Computed values

compound, symmetry, case, functional, remark, result
Sc2SiAl, Pmma, -, hybrid DFT (HSE06), -, DOS near EF (about ±0.2 eV) 0.603 states/eV per atom
LiCu2BiS4, "I-42m, No. 121", -, DFT (r2SCAN), -, DOS near EF (about ±0.2 eV) 0.422 states/eV per atom
Hf4GeC2P, P-6m2, -, DFT-PBEsol, -, DOS near EF (about ±0.2 eV) 0.319 states/eV per atom; Voigt–Reuss–Hill shear modulus 116.4 GPa; Hill Young's modulus EH 286.2 GPa; elastic constant C11 306.5 GPa; elastic constant C12 89.40 GPa; elastic constant C13 119.5 GPa
BaIr3B2, "P6/mmm, No. 191", -, hybrid DFT (HSE06), -, DOS near EF (about ±0.2 eV) 0.144 states/eV per atom
D022 titanium trialuminide, -, -, DFT (LDA), -, DOS near EF (about ±0.2 eV) 0.426 states/eV per atom; mean Fermi velocity ⟨vF⟩ 4.666 10⁵ m/s
MoFe3Si2, "P4/mmm, No. 123", +1.6% uniaxial deformation along [001], vdW-DF-C09, -, DOS near EF (about ±0.2 eV) 0.628 states/eV per atom; strain energy per atom 3.064 meV atom⁻¹; σ_uniaxial (tensile > 0) 4.791 GPa
TiIrCoIn, "F-43m, No. 216", -, optB88-vdW+SOC, -, DOS near EF (about ±0.2 eV) 0.440 states/eV per atom; maximum local spin moment 0.990 Bohr magnetons; maximum absolute local orbital moment 0.016 Bohr magnetons
ZrHfRu2, "Fm-3m, No. 225", -, SCAN, -, DOS near EF (about ±0.2 eV) 0.177 states/eV per atom; mean Fermi velocity ⟨vF⟩ 4.671 10⁵ m/s
CuZnAs, "P6_3mc, No. 186", -, DFT (LDA), -, DOS near EF (about ±0.2 eV) 0.097 states/eV per atom
NbCoSi, P-62m, -, HLE17, "doubtful: the average over energy may be far from the value at the Fermi level itself, and can even change the other way", DOS near EF (about ±0.2 eV) 0.844 states/eV per atom
Zr2AuAs4, "P-4m2, No. 115", keeping the Zr2CuAs4 lattice, OFR2, -, DOS near EF (about ±0.2 eV) 0.256 states/eV per atom
In4N3Sb, "P3m1, No. 156", -, DFT (r2SCAN), -, DOS near EF (about ±0.2 eV) 0.171 states/eV per atom
Zr3C2, R-3m, on the lattice of Ta3C2, r²SCAN+rVV10, -, DOS near EF (about ±0.2 eV) 0.365 states/eV per atom
WSTe, P-3m1, -, rVV10, -, DOS near EF (about ±0.2 eV) 0.372 states/eV per atom
TiVNb6, "P4/mmm, No. 123", -, DFT-PBEsol, -, DOS near EF (about ±0.2 eV) 1.668 states/eV per atom
V3C4, "Immm, No. 71", -, hybrid DFT (HSE06), -, DOS near EF (about ±0.2 eV) 0.327 states/eV per atom
B4NP2Sb, "P3m1, No. 156", -, hybrid DFT (HSE06), -, DOS near EF (about ±0.2 eV) 0.051 states/eV per atom; elastic constant C11 -161.0 GPa; elastic constant C12 579.5 GPa; elastic constant C13 44.82 GPa; elastic constant C33 478.9 GPa; elastic constant C44 41.31 GPa
Ti2PdAu, "Fm-3m, No. 225", -, PBEsol+SOC, -, DOS near EF (about ±0.2 eV) 1.663 states/eV per atom
Sr2CuZn, "R3m, No. 160", keeping the Ba2CuZn lattice, HSE06+D3(BJ), -, DOS near EF (about ±0.2 eV) 0.573 states/eV per atom; mean Fermi velocity ⟨vF⟩ 5.563 10⁵ m/s
CuBiOTe, P4/nmm, +1.5% uniaxial strain along [100], DFT-PBEsol, -, DOS near EF (about ±0.2 eV) 0.098 states/eV per atom; strain energy per atom 1.214 meV atom⁻¹; σ_uniaxial (tensile > 0) 1.400 GPa
MgAgZn2, "Cmmm, No. 65", -, DFT-PBEsol, -, DOS near EF (about ±0.2 eV) 0.288 states/eV per atom; mean Fermi velocity ⟨vF⟩ 10.62 10⁵ m/s; ħω_p (directional average) 8.441 eV; directionally averaged resistivity–mean free path product 8.516 10⁻¹⁶ Ω m²
V3Ag, Cmmm, -, SCAN, -, DOS near EF (about ±0.2 eV) 1.048 states/eV per atom; mean Fermi velocity ⟨vF⟩ 2.858 10⁵ m/s
SrPtCu4, "P-6m2, No. 187", -, TM, -, DOS near EF (about ±0.2 eV) 0.281 states/eV per atom
V4Ni, C2/m, -, DFT (LDA), -, DOS near EF (about ±0.2 eV) 1.140 states/eV per atom